Computed values

When N at the Σ5 (310)[001] symmetric tilt grain boundary in fcc Rh (one solute atom per 0.91 nm²) is calculated with RPBE (remark: the same calculation in r2SCAN missed its lab check), the segregation energy at the most stable site, relative to an interstitial site in bulk Rh (negative = favorable segregation) is -1.18 eV.